In experiments on LiClO4 (Pnma), the formation enthalpy is -0.656 eV/atom (single crystal). At the DFT (PBE) level, LiClO4 (P-43m) shows a heat of formation of -0.45 eV/atom.
At the r2SCAN+U level, Na2VF4 (Cmmm) shows a heat of formation of -2.97 eV/atom.
According to r2SCAN meta-GGA, Rb2AlF5 (P4/mmm) has a heat of formation of -3.52 eV/atom.
According to r2SCAN meta-GGA, MoReOs2 (Cmcm) has a heat of formation of -0.01 eV/atom.
According to r2SCAN meta-GGA, Na2MgZnN2 (P-4m2) has a heat of formation of -0.26 eV/atom.
According to r2SCANh, Ba2Sr2Ta2O9 (P-3m1) has a heat of formation of -3.26 eV/atom.
At the r2SCAN+rVV10 level, LaCuMgS3 (Cmcm) shows a heat of formation of -1.69 eV/atom.
At the r2SCAN meta-GGA level, Ti4NbAl3 (I4/mmm) (NSP calculation) shows a heat of formation of -0.37 eV/atom.
Experiment gives SrO (rock salt, Fm-3m) a formation enthalpy of -141 kcal/mol. At the r2SCAN meta-GGA level, SrO (R3m) shows a heat of formation of -2.84 eV/atom.
At the DFT (PBE) level, CaBeSiS4 (I-4) shows a heat of formation of -1.17 eV/atom.
According to r2SCAN meta-GGA, Na2Hf2Bi2O (I4/mmm) has a heat of formation of -1.10 eV/atom.
According to vdW-DF-cx, Zn2P2Se6 (R-3) has a heat of formation of -0.28 eV/atom.
According to r2SCAN+U, MnOF2 (Cc) has a heat of formation of -2.16 eV/atom.
At the r2SCAN+rVV10 level, K2OsO2(OH)4 (I4/m) shows a heat of formation of -1.40 eV/atom.
According to DFT (PBE), VAlB (Cmcm) has a heat of formation of -0.53 eV/atom.
At the DFT (PBE) level, Tl2MoO4 (C2) shows a heat of formation of -1.58 eV/atom.
At the DFT (PBE) level, LaAuSn (P63mc) shows a heat of formation of -0.87 eV/atom.
According to r2SCAN meta-GGA, B9C2N9 (P3m1) has a heat of formation of -1.13 eV/atom.
When BaWO4 (I41/a) is measured, the formation enthalpy is -407.7 kcal/mol (298 K). At the r2SCAN meta-GGA level, BaWO4 (Cmcm) shows a heat of formation of -2.82 eV/atom.
At the DFT (PBE) level, CsTlLuF5 (C2221) shows a heat of formation of -3.14 eV/atom.
At the r2SCAN+rVV10 level, Ge3As2Te2 (R-3m) shows a heat of formation of 0.08 eV/atom.
At the r2SCAN+rVV10 level, TlLaZrS6 (Pmmm) shows a heat of formation of -1.37 eV/atom.
According to r2SCAN meta-GGA, LaSbSe (P21/m) (no spin) has a heat of formation of -1.75 eV/atom.
At the r2SCAN+rVV10 level, ReCl4 (Cmmm) shows a heat of formation of -0.88 eV/atom.
According to r2SCAN meta-GGA, ScTi3B5O (Cmcm) (NSP calculation) has a heat of formation of -1.47 eV/atom.
According to r2SCAN+rVV10, HgB2C8N8 (P-3m1) has a heat of formation of 0.37 eV/atom.
According to r2SCAN meta-GGA, Li3NbO4 (P63mc) has a heat of formation of -2.61 eV/atom.
At the r2SCAN+D4 level, HP2O2F3 (P21) shows a heat of formation of -2.00 eV/atom.
At the r2SCAN meta-GGA level, Ac3HfAs5 (P63/mcm) shows a heat of formation of -1.43 eV/atom.
At the r2SCAN meta-GGA level, CsLi2I3 (P-4m2) shows a heat of formation of -1.51 eV/atom.
At the r2SCAN+U level, V4NF5 (C2) shows a heat of formation of -2.08 eV/atom.
According to r2SCAN+rVV10, VCl2·2H2O (C2/m) has a heat of formation of -1.33 eV/atom.